DFT results

Within r2SCAN+rVV10, a freestanding WS2 monolayer with adsorbed HCOOH (molecularly adsorbed at 0.72 per nm²) is found to have a shortest H-bond distance r(H···S), adsorbate O-H donor of 2.49 Å, a largest Δd(O-H) on adsorption of 0.005 Å, a largest Δd(C-O) on adsorption of -0.005 Å and a largest Δd(C-H) on adsorption of 0.001 Å.
Within r2SCAN+rVV10, aniline adsorbed on β-Si3N4(0001) with 6.0 Si-H and 6.0 NH per nm² (molecularly adsorbed at 0.67 per nm²) is found to have a minimum H-bond length, surface N-H···N (H···acceptor distance) of 2.13 Å.